Simulation summary

Formula  Case  Theory  Remark  ⟨σ_ion v⟩ for Maxwellian electrons at kT_e = 2 eV [m³/s]  ⟨σ_ion v⟩ for Maxwellian electrons at kT_e = 3 eV [m³/s]  ⟨σ_ion v⟩ for Maxwellian electrons at kT_e = 5 eV [m³/s]  ⟨σ_ion v⟩ for Maxwellian electrons at kT_e = 10 eV [m³/s]
gaseous RuCl(OH)  name: chloro(hydroxo)ruthenium  binary-encounter-Bethe (BEB) theory on Hartree-Fock orbitals with an ωB97M-V threshold  not checked against measurements; Hartree-Fock's electronic state may differ from DFT's  1.8e-16  1.6e-15  1.2e-14  6.3e-14
gaseous SnF4(NMe3)  name: tetrafluoro(trimethylamine)tin  binary-encounter-Bethe (BEB) theory on Hartree-Fock orbitals with an ωB97M-V threshold  not checked against measurements  6.4e-17  8.7e-16  9.2e-15  7e-14
gaseous HfF4(NMe3)  name: tetrafluoro(trimethylamine)hafnium  binary-encounter-Bethe (BEB) theory on Hartree-Fock orbitals with an ωB97M-V threshold  not checked against measurements; Hartree-Fock's electronic state may differ from DFT's  8.7e-17  1.1e-15  1e-14  7.5e-14
gaseous AsFBr2  name: dibromofluoroarsine  binary-encounter-Bethe (BEB) theory on Hartree-Fock orbitals with an ωB97M-V threshold  not checked against measurements  2.6e-16  2.4e-15  1.6e-14  8.4e-14
gaseous SiH2(OEt)  name: ethoxodihydridosilicon  binary-encounter-Bethe (BEB) theory on Hartree-Fock orbitals with an ωB97M-V threshold  not checked against measurements  3.9e-16  2.5e-15  1.4e-14  7.2e-14
gaseous [InI3]2  name: indium triiodide dimer  binary-encounter-Bethe (BEB) theory on Hartree-Fock orbitals with an ωB97M-V threshold  not checked against measurements  1.5e-15  1.2e-14  6.9e-14  3.1e-13
gaseous CHI  name: iodomethylene  binary-encounter-Bethe (BEB) theory on Hartree-Fock orbitals with an ωB97M-V threshold  not checked against measurements; a ground state's spin is unsure  3.8e-16  2.7e-15  1.5e-14  6.5e-14
gaseous TaCl5(NHMe2)  name: pentachloro(dimethylamine)tantalum  binary-encounter-Bethe (BEB) theory on Hartree-Fock orbitals with an ωB97M-V threshold  not checked against measurements; its ionization threshold is unsure; Hartree-Fock's electronic state may differ from DFT's  3.3e-16  3.6e-15  2.8e-14  1.7e-13
gaseous ZrCl3(dmp)  name: trichloro(3-dimethylaminopropyl)zirconium  binary-encounter-Bethe (BEB) theory on Hartree-Fock orbitals with an ωB97M-V threshold  not checked against measurements; Hartree-Fock's electronic state may differ from DFT's  4.8e-16  4.4e-15  3.2e-14  1.8e-13
gaseous SnCl2(NHMe2)  name: dichloro(dimethylamine)tin  binary-encounter-Bethe (BEB) theory on Hartree-Fock orbitals with an ωB97M-V threshold  not checked against measurements  5.6e-16  4.2e-15  2.6e-14  1.3e-13
gaseous Se(vinyl)Cl  name: chloro(vinyl)selenium  binary-encounter-Bethe (BEB) theory on Hartree-Fock orbitals with an ωB97M-V threshold  not checked against measurements  4.7e-16  3.2e-15  1.9e-14  8.9e-14
gaseous AlH2(OSiMe3)  name: dihydrido(trimethylsiloxo)aluminium  binary-encounter-Bethe (BEB) theory on Hartree-Fock orbitals with an ωB97M-V threshold  not checked against measurements  2.8e-16  2.6e-15  2e-14  1.1e-13
gaseous HC3N  name: cyanoacetylene  binary-encounter-Bethe (BEB) theory on Hartree-Fock orbitals with an ωB97M-V threshold  not checked against measurements  9.2e-17  9.3e-16  7e-15  4e-14
gaseous TiCl4(AsH3)  name: (arsine)tetrachlorotitanium  binary-encounter-Bethe (BEB) theory on Hartree-Fock orbitals with an ωB97M-V threshold  not checked against measurements; Hartree-Fock's electronic state may differ from DFT's  3.2e-16  3.1e-15  2.4e-14  1.3e-13
gaseous SnH2(OH2)  name: aquadihydridotin  binary-encounter-Bethe (BEB) theory on Hartree-Fock orbitals with an ωB97M-V threshold  not checked against measurements  7.6e-16  4.2e-15  1.9e-14  7.5e-14
gaseous pyrazine  -  binary-encounter-Bethe (BEB) theory on Hartree-Fock orbitals with an ωB97M-V threshold  not checked against measurements  2.2e-16  1.8e-15  1.2e-14  6.8e-14